Calculated properties

Crystal; Space group; Case; Functional; Remark; Result
ZnGaInO4; P2/m; Al incorporated on the Zn sublattice, Ga and Zn ordered in rows, charge +1, atom: O with 2 Ga at 1.91 Å, 1 Zn at 2.02 Å and 1 Al at 2.24 Å, 2.2 Å from the defect; DFT (r2SCAN); -; "ground-state partial charge on oxygen from Bader analysis -1.34 e; defect-induced change in the Bader charge on oxygen -0.04 e"
ZrB2; P6/mmm; interstitial Al (Al_i) diffusion; DFT (r2SCAN); "not checked against measurements; a lower path may be missing"; "barrier to long-range 3D migration 4.29 eV; direct interstitial hopping barrier (no intermediate substitutional configuration) 0.64 eV"
[Ru(H2O)6]³⁺(aq) + F⁻(aq) ⇌ [RuF(H2O)5]²⁺(aq) + H2O; -; -; r2SCAN-D4/SMD//B3LYP-D4 with 12 explicit outer waters; "the same calculation in ωB97M-V/SMD missed its lab check; the method's mean absolute error on like measurements is 1.9 log units"; log stability constant (log₁₀ K) at 25 °C 2.1
amorphous In-Ga-Zn oxide (In:Ga:Zn = 4:1:1); -; "O atom (bonded to 4 In; 2.74 Å from the defect) at an O vacancy holding one H (charge -1; as H on metal; the missing O was bonded to 2 In and 1 Ga; nearest metals In at 1.7 Å, In at 1.8 Å, In at 2.1 Å, In at 3.0 Å and In at 3.6 Å)"; HSE06 on r2SCAN geometries; "such values missed their lab check; a learned potential made the glass; it may ionize in a larger cell; metals trap two of the electrons, and in HSE06 such forms are almost never as stable as charge +1"; ¹⁷O NMR quadrupolar coupling parameter C_Q 3.37 MHz
fluorine substituting for oxygen in amorphous indium gallium zinc oxide (In:Ga:Zn = 1:3:6); -; on a host O site, original nearest neighbours Ga (1.82 Å), Ga (1.90 Å) and Zn (2.02 Å); DFT (r2SCAN); "a learned potential made the glass; not checked against measurements; one site in one model; in a larger cell the conduction band may take its electrons; a lower form of another sort isn't counted"; (+/-) thermodynamic transition level below the conduction band edge -0.73 eV
H at an interstitial site in amorphous In-Ga oxide (In:Ga = 1:2 at. ratio); -; Fermi level at the conduction band edge, relative to ½H2; hybrid DFT (HSE06); "a learned potential made the glass; not checked against measurements; some of its traps are shallow in r2SCAN, and may ionise in a larger cell"; root-mean-square deviation of the formation energy from its site average, charge -1 0.40 eV
[1-10] asymmetric tilt Σ3 (771)/(113) GB of C (diamond structure); -; -; hybrid DFT (HSE06); "not checked against measurements; a lower structure may exist; may depend on the cell's size"; separation energy 8.98 J m-2
Si3N4 (amorphous); -; one Ar atom, at the minimum-energy site of one simulation cell, centre 2.55 Å from the closest atom of the guest-free glass, closest contact Ar···N = 2.68 Å; PBE0-D3(BJ) on r2SCAN+rVV10 geometries; "not checked against measurements; a learned potential made the glass"; ΔE_sol (free gas → dissolved state, negative if exothermic) 1.06 eV
an antiparallel bilayer of MoS2 in AbA CbC stacking; -; sites lettered from the bottom, anions in capitals; rev-vdW-DF2; not checked against measurements; "interlayer C-mode frequency (rigid-layer approximation) 17.4 cm-1; out-of-plane rigid-layer mode frequency 34.1 cm-1"
In-Zn-O in the amorphous phase (In:Zn at. ratio 1:2); -; "Zn atom (bonded to 4 O; 2.19 Å from the defect) at an O vacancy (charge +2; the missing O was bonded to 3 In and 2 Zn; nearest metals Zn at 2.2 Å, In at 2.4 Å, In at 2.4 Å, Zn at 2.4 Å and In at 2.6 Å)"; DFT (r2SCAN); "such values missed their lab check; a learned potential made the glass; the sign means little, as η is near 1"; "⁶⁷Zn C_Q -12.1 MHz; electric field gradient asymmetry parameter 0.98"
CHC-covered Mo/Si-terminated tetragonal MoSi2(110); -; simulation cell of 1.25 nm² in the surface plane; rev-vdW-DF2; the surface itself rearranges; "Φ(θ = 5.6 nm⁻²) 4.36 eV; Δq_Bader per adsorbate (mean, negative for electron gain) at 5.6 nm⁻² -1.60 e; Φ(θ = 6.4 nm⁻²) 4.52 eV; Δq_Bader per adsorbate (mean, negative for electron gain) at 6.4 nm⁻² -1.31 e; Φ(θ = 8.8 nm⁻²) 4.01 eV; Δq_Bader per adsorbate (mean, negative for electron gain) at 8.8 nm⁻² -1.08 e"
cyclo[C(CH3)(SiH2)CHCHCHCH](ad) → CH3C5H4(ad) + SiH2(ad) on PtSi(011) (Si-terminated, axes b < a < c); -; -; harmonic transition-state theory on rev-vdW-DF2; this method missed its lab check on barriers; "decadic logarithm of the forward rate coefficient in s⁻¹ at 200 °C 2.8; decadic logarithm of the forward rate coefficient in s⁻¹ at 300 °C 4.7; decadic logarithm of the forward rate coefficient in s⁻¹ at 400 °C 6.1; log10(k_rev/s⁻¹) at 300 °C, per site at unit coverages 6.4"